Q: What does HSE06 give for Al₂PSb in Fdd2?
A: The lattice parameter a is 8.231 Å, the unit-cell parameter b is 8.232 Å, the lattice parameter c is 11.55 Å, the crystallographic density Dx is 3.510 g cm⁻³, the average distance from each atom to its closest neighbor is 2.456 Å and the mean separation ⟨d⟩ between phosphorus and its 4 closest neighbors is 2.392 Å.

Q: What does r2SCAN+SOC give for a (101̄0)-oriented surface of GaAl₂As₃ in P6₃mc (10.4 Å film) (remark: doubtful: it includes the strain energy of another functional's geometry)?
A: The γ_surf is 0.72 J/m2.

Q: What does PBEsol give for a neutral As vacancy defect (VAs) (4-fold site) in LaCoAs₂ in I4/mmm (32-atom cell) (remark: doubtful: it relaxed to a cell whose proportions differ from the given one's by over 8%)?
A: The D(E) averaged from about 0.4 eV below to about 0.4 eV above EF is 0.787 states/eV per atom, the total magnetization of the cell is 0.000 Bohr magnetons and the highest spin magnetic moment among all atomic sites is 0.000 Bohr magnetons.

Q: What does LDA give for dititanium nitride in P3̄1m?
A: The D(E) averaged from about 0.2 eV below to about 0.2 eV above EF is 0.854 states/eV per atom.